Cl_O defect in a-In-Ga-O (In/Ga = 2/1) / DD-PBE0 (remark: a learned potential made the glass; not checked against measurements; only 4 of 8 sites gave a value; the sites that gave a value needn't be typical) / RMS deviation of the O vacancy filling reaction energy from its site average (source ½Cl2, q = +2 unfilled and +1 filled, electron chemical potential at the CBM): 0.38 eV
N_O defect in a-Ga-Zn-O (Ga/Zn = 5/1) / r²SCAN (remark: a learned potential made the glass; not checked against measurements, and a related check on crystals missed) / RMS deviation of the O vacancy filling reaction energy from its site average (source ½N2, q = 0 unfilled and -1 filled, electron chemical potential at the CBM): 0.41 eV
N_O defect in a-Ga-Zn-O (Ga/Zn = 1/1) / HISS (remark: a learned potential made the glass; not checked against measurements, and a related check on crystals missed) / RMS deviation of the O vacancy filling reaction energy from its site average (source ½N2, q = 0 unfilled and -1 filled, electron chemical potential at the CBM): 0.59 eV / RMS deviation of the O vacancy filling reaction energy from its site average (source ½N2, q = +2 unfilled and -1 filled, electron chemical potential at the CBM): 0.90 eV